First-principles data

At the PET-OMat-S (machine-learned potential) level, TiNbCr2N4 [Pmm2] (at 4.5 GPa) shows a volume of 9 Å³ per atom.

According to evGW0@PBEsol, an atomically thin sheet of Ge$_{2}$SeTe (ε$_{biax}$ = -1.5% in plane) has a computed smallest direct gap of 0.769 eV.